defect chalcopyrite CdAl2Te4 (space group I-4) by PBEsol, with HSE06's band energies → weighted hole mobility μ(m*_DOS/me)^(3/2) 36 cm²/(V s), μh ⊥ c (tetragonal, trigonal or hexagonal) 94 cm²/(V s)
NaInGeSe4 (space group P21/c) by r2SCAN+rVV10 → calculated energy gap 1.89 eV
CrGeO4 (space group I41md, no. 109), temperature: 900 by r²SCAN (remark: without scattering by electrons or spins) → lattice thermal conductivity along the most conductive direction at 900 K (BTE, r2SCAN) 9.25 W/m-K, mean κ_lat at 900 K with no phonon–isotope scattering (r2SCAN phonon BTE) 7.93 W/m-K, κL along a at 900 K (BTE, r2SCAN) 7.20 W/m-K, b-axis κl at T = 900 K obtained by solving the BTE with the r²SCAN functional 7.20 W/m-K, κL,c(900 K) from DFT (r2SCAN) + phonon BTE 9.25 W/m-K
Pr2Rh2Cu(010) slab (space group C2/c, no. 15) by r²SCAN → vacuum work function 3.19 eV